Calculated properties

InGaZnO4 quenched into the amorphous state at 270 K ps⁻¹, O atom (bonded to 3 In and 1 Zn; 2.61 Å from the defect) at an O vacancy holding one H (charge +1; as H on metal; the missing O was bonded to 2 In and 1 Ga; nearest metals Ga at 1.9 Å, In at 2.3 Å, In at 2.6 Å, Zn at 2.8 Å and In at 3.1 Å)
functional: LAK on r2SCAN geometries
remark: such values missed their lab check; a learned potential made the glass; the sign means little, as η is near 1
¹⁷O quadrupole coupling constant (C_Q): -2.51 MHz